Calculated properties

compound  space group  system  method  remark  result
corundum Al2O3  -  Cu diffusing interstitially, q = +1  DFT (r2SCAN)  -  migration energy barrier E_m parallel to the (0 0 1) plane 1.88 eV; upper bound to the energy barrier for migration in three dimensions 2.62 eV
ZrO2  -  Fe migration by the interstitial mechanism, monoclinic, charge +3, unpaired electrons: 3  hybrid DFT (HSE06)  If the spin changes on the way, to 5 unpaired electrons, the barrier in r2SCAN could be as low as 2.87 eV; If the spin changes on the way, to 5 unpaired electrons, the barrier in HSE06 could be as low as 2.59 eV; this method missed its lab check  ΔE_m ([1 0 1] direction) 2.95 eV
Ca2Ti7O16  R-3  Ca diffusion via vacancies, ion charge: 2, path: the easiest  HSE06 on a learned potential's paths  -  E_mig 1.18 eV
2H-AgCoO2  -  Ag diffusion via vacancies, ion charge: 1, path: the easiest  r2SCAN+U on a learned potential's paths  -  E_mig 0.62 eV